First-principles data

r2SCAN run on SrGeIrO6 [P-31c], at 300 K finished: phonon frequency below which 50% of the heat is carried = 67 cm⁻¹, phonon frequency below which 90% of the heat is carried = 132 cm⁻¹
r2SCAN run on chalcopyrite CuAlS2 [I-42d], at 300 K finished: phonon frequency below which 50% of the heat is carried = 33 cm⁻¹, phonon frequency below which 90% of the heat is carried = 67 cm⁻¹
r2SCAN run on ZrBaN2 [P4/nmm, no. 129], at 600 K finished: phonon frequency below which 50% of the heat is carried = 97 cm⁻¹, phonon frequency below which 90% of the heat is carried = 504 cm⁻¹
r2SCAN run on Mg4B6O12S [I-43m], at 600 K finished: phonon frequency below which 50% of the heat is carried = 86 cm⁻¹, phonon frequency below which 90% of the heat is carried = 451 cm⁻¹
r²SCAN+rVV10 run on Ba2GeP2 [P2_1/c, no. 14], at 600 K finished: phonon frequency below which 50% of the heat is carried = 36 cm⁻¹, phonon frequency below which 90% of the heat is carried = 75 cm⁻¹
r2SCAN run on Pt2PdCaO6 [Cmmm, no. 65], at 300 K finished: phonon frequency below which 50% of the heat is carried = 75 cm⁻¹, phonon frequency below which 90% of the heat is carried = 172 cm⁻¹
r2SCAN run on SnAl4S7 [Pmn2_1, no. 31], at 600 K finished: phonon frequency below which 50% of the heat is carried = 32 cm⁻¹, phonon frequency below which 90% of the heat is carried = 152 cm⁻¹
r²SCAN+rVV10 run on La4N2Te2Se [C2/m, no. 12], at 600 K finished: phonon frequency below which 50% of the heat is carried = 51 cm⁻¹, phonon frequency below which 90% of the heat is carried = 342 cm⁻¹
r2SCAN run on LiCaAlN2 [P21/c], at 600 K finished: phonon frequency below which 50% of the heat is carried = 99 cm⁻¹, phonon frequency below which 90% of the heat is carried = 254 cm⁻¹
r2SCAN run on YLa2SbO7 [Imma, no. 74], at 300 K finished: phonon frequency below which 50% of the heat is carried = 58 cm⁻¹, phonon frequency below which 90% of the heat is carried = 266 cm⁻¹
r2SCAN run on Zn3TeS2 [Cc, no. 9], at 300 K finished: phonon frequency below which 50% of the heat is carried = 43 cm⁻¹, phonon frequency below which 90% of the heat is carried = 64 cm⁻¹
r²SCAN+rVV10 run on In2MnSe2S2 [C2, no. 5], at 300 K finished: phonon frequency below which 50% of the heat is carried = 33 cm⁻¹, phonon frequency below which 90% of the heat is carried = 66 cm⁻¹
r²SCAN+rVV10 run on CuDy2RbSe4 [Cmcm, no. 63], at 300 K finished: phonon frequency below which 50% of the heat is carried = 36 cm⁻¹, phonon frequency below which 90% of the heat is carried = 79 cm⁻¹
r2SCAN run on Au3Lu3Sb4 [I-43d, no. 220], at 600 K finished: phonon frequency below which 50% of the heat is carried = 24 cm⁻¹, phonon frequency below which 90% of the heat is carried = 70 cm⁻¹
r²SCAN+rVV10 run on Bi2Se3 [P21/m], at 300 K finished: phonon frequency below which 50% of the heat is carried = 23 cm⁻¹, phonon frequency below which 90% of the heat is carried = 90 cm⁻¹
r²SCAN+rVV10 run on SmCsSiS4 [P2_12_12_1, no. 19], at 300 K finished: phonon frequency below which 50% of the heat is carried = 35 cm⁻¹, phonon frequency below which 90% of the heat is carried = 121 cm⁻¹
r2SCAN run on TiBaO3 [C2/c, no. 15], at 300 K finished: phonon frequency below which 50% of the heat is carried = 61 cm⁻¹, phonon frequency below which 90% of the heat is carried = 354 cm⁻¹
r2SCAN run on Rh2Se3O9 [P6_3/m, no. 176], at 600 K finished: phonon frequency below which 50% of the heat is carried = 43 cm⁻¹, phonon frequency below which 90% of the heat is carried = 94 cm⁻¹
r²SCAN+U run on Mn3Sr2O8 [C2/m, no. 12], at 600 K finished: phonon frequency below which 50% of the heat is carried = 73 cm⁻¹, phonon frequency below which 90% of the heat is carried = 217 cm⁻¹
r²SCAN+rVV10 run on Bi2ZnCaBa [Cmc2_1, no. 36], at 600 K finished: phonon frequency below which 50% of the heat is carried = 32 cm⁻¹, phonon frequency below which 90% of the heat is carried = 88 cm⁻¹
r2SCAN run on ordered AgIn0.5Ga0.5O2 [P-3m1, no. 164], at 300 K finished: phonon frequency below which 50% of the heat is carried = 76 cm⁻¹, phonon frequency below which 90% of the heat is carried = 195 cm⁻¹
r2SCAN run on Bi2YbO4I [P4/mmm, no. 123], at 300 K finished: phonon frequency below which 50% of the heat is carried = 65 cm⁻¹, phonon frequency below which 90% of the heat is carried = 282 cm⁻¹
r2SCAN run on MoAl3 [C2/m], at 300 K finished: phonon frequency below which 50% of the heat is carried = 99 cm⁻¹, phonon frequency below which 90% of the heat is carried = 239 cm⁻¹
r2SCAN run on ZnMg2BN3 [P6_3/mmc, no. 194], at 300 K finished: phonon frequency below which 50% of the heat is carried = 122 cm⁻¹, phonon frequency below which 90% of the heat is carried = 258 cm⁻¹
r2SCAN run on wurtzite AlN [P63mc], at 600 K finished: phonon frequency below which 50% of the heat is carried = 204 cm⁻¹, phonon frequency below which 90% of the heat is carried = 417 cm⁻¹
r2SCAN run on PbFCl-type LaSF, at 300 K finished: phonon frequency below which 50% of the heat is carried = 67 cm⁻¹, phonon frequency below which 90% of the heat is carried = 174 cm⁻¹
r²SCAN+rVV10 run on GaSr3P3 [Cmce, no. 64], at 600 K finished: phonon frequency below which 50% of the heat is carried = 38 cm⁻¹, phonon frequency below which 90% of the heat is carried = 78 cm⁻¹
r²SCAN+U run on Ni2FeSbO6 [R3], at 600 K finished: phonon frequency below which 50% of the heat is carried = 75 cm⁻¹, phonon frequency below which 90% of the heat is carried = 194 cm⁻¹
r²SCAN+rVV10 run on MgCaBaSb2 [Cmc2_1, no. 36], at 600 K finished: phonon frequency below which 50% of the heat is carried = 39 cm⁻¹, phonon frequency below which 90% of the heat is carried = 95 cm⁻¹
r2SCAN run on NdOF [Pnma], at 300 K finished: phonon frequency below which 50% of the heat is carried = 65 cm⁻¹, phonon frequency below which 90% of the heat is carried = 270 cm⁻¹
r2SCAN run on Sm2OS2 [P21/c], at 600 K finished: phonon frequency below which 50% of the heat is carried = 44 cm⁻¹, phonon frequency below which 90% of the heat is carried = 137 cm⁻¹
r²SCAN+rVV10 run on MgSr2P2 [Cmc2_1, no. 36], at 600 K finished: phonon frequency below which 50% of the heat is carried = 49 cm⁻¹, phonon frequency below which 90% of the heat is carried = 136 cm⁻¹